Simulation summary

Crystal, Space group, Theory, Result
HoBi2O4Cl, "P4/mmm, #123", r2SCAN, square root of the c-axis mean-square displacement (MSD) of Cl at 298 K 0.136 Å; Cl RMS displacement ⊥ c at 298 K 0.127 Å
CaGe2O5, "P-1, #2", r2SCAN, O a-axis RMS displacement at 298 K 0.075 Å; r.m.s. amplitude of vibration of oxygen parallel to the b axis at 298 K 0.075 Å; square root of the c-axis mean-square displacement (MSD) of O at 298 K 0.080 Å
Ca2InSbO6, "P21/c, #14", r2SCAN, Ca a-axis RMS displacement at 298 K 0.081 Å; r.m.s. amplitude of vibration of calcium parallel to the b axis at 298 K 0.077 Å; square root of the c-axis mean-square displacement (MSD) of Ca at 298 K 0.087 Å; In a-axis RMS displacement at 298 K 0.062 Å; r.m.s. amplitude of vibration of indium parallel to the b axis at 298 K 0.059 Å; square root of the c-axis mean-square displacement (MSD) of In at 298 K 0.060 Å
pyrostilpnite silver thioantimonite, -, r2SCAN, Ag a-axis RMS displacement at 298 K 0.216 Å; r.m.s. amplitude of vibration of silver parallel to the b axis at 298 K 0.170 Å; square root of the c-axis mean-square displacement (MSD) of Ag at 298 K 0.195 Å; Sb a-axis RMS displacement at 298 K 0.147 Å; r.m.s. amplitude of vibration of antimony parallel to the b axis at 298 K 0.126 Å; square root of the c-axis mean-square displacement (MSD) of Sb at 298 K 0.129 Å
tetragonal lanthanum vanadate, -, r2SCAN, square root of the c-axis mean-square displacement (MSD) of La at 298 K 0.062 Å; La RMS displacement ⊥ c at 298 K 0.086 Å; square root of the c-axis mean-square displacement (MSD) of V at 298 K 0.058 Å; V RMS displacement ⊥ c at 298 K 0.086 Å; square root of the c-axis mean-square displacement (MSD) of O at 298 K 0.089 Å; O RMS displacement ⊥ c at 298 K 0.116 Å
Cu2ZnSnS4, Pmn21, r2SCAN, Sn a-axis RMS displacement at 298 K 0.092 Å; r.m.s. amplitude of vibration of tin parallel to the b axis at 298 K 0.093 Å; square root of the c-axis mean-square displacement (MSD) of Sn at 298 K 0.089 Å; S a-axis RMS displacement at 298 K 0.097 Å; r.m.s. amplitude of vibration of sulfur parallel to the b axis at 298 K 0.095 Å; square root of the c-axis mean-square displacement (MSD) of S at 298 K 0.093 Å
Sc2CrIr5B2, P4/mbm, r2SCAN, square root of the c-axis mean-square displacement (MSD) of B at 298 K 0.064 Å; B RMS displacement ⊥ c at 298 K 0.075 Å
La2ScCrS6, "P21/c, #14", r2SCAN, La a-axis RMS displacement at 298 K 0.103 Å; r.m.s. amplitude of vibration of lanthanum parallel to the b axis at 298 K 0.084 Å; square root of the c-axis mean-square displacement (MSD) of La at 298 K 0.095 Å; Sc a-axis RMS displacement at 298 K 0.087 Å; r.m.s. amplitude of vibration of scandium parallel to the b axis at 298 K 0.085 Å; square root of the c-axis mean-square displacement (MSD) of Sc at 298 K 0.085 Å
CrNbO4, C2/m, r2SCAN+U, Cr a-axis RMS displacement at 298 K 0.059 Å; r.m.s. amplitude of vibration of chromium parallel to the b axis at 298 K 0.056 Å; square root of the c-axis mean-square displacement (MSD) of Cr at 298 K 0.057 Å; Nb a-axis RMS displacement at 298 K 0.057 Å; r.m.s. amplitude of vibration of niobium parallel to the b axis at 298 K 0.057 Å; square root of the c-axis mean-square displacement (MSD) of Nb at 298 K 0.056 Å
KMnF4 (potassium tetrafluoromanganate(III)), "P21/c, #14", r2SCAN+U, K a-axis RMS displacement at 298 K 0.139 Å; r.m.s. amplitude of vibration of potassium parallel to the b axis at 298 K 0.132 Å; square root of the c-axis mean-square displacement (MSD) of K at 298 K 0.131 Å; Mn a-axis RMS displacement at 298 K 0.097 Å; r.m.s. amplitude of vibration of manganese parallel to the b axis at 298 K 0.089 Å; square root of the c-axis mean-square displacement (MSD) of Mn at 298 K 0.084 Å
CrTiAsO6, P-31c, r2SCAN+U, square root of the c-axis mean-square displacement (MSD) of O at 298 K 0.066 Å; O RMS displacement ⊥ c at 298 K 0.063 Å
MgZnNiF6, "P-31c, #163", r2SCAN+U, square root of the c-axis mean-square displacement (MSD) of F at 298 K 0.095 Å; F RMS displacement ⊥ c at 298 K 0.090 Å